Calculated properties

Crystal; Space group; Functional; Calculated bandgap [eV]
BaCl₃H; P2₁/m; HSE06; 7.0
Y2Zn5Al3; Ibam; r²SCAN; 0.0
Bi₄CO₁₈Si₅; Pm; HSE06; 5.0
C₂InLiN₄; Pbcn; HSE06; 4.3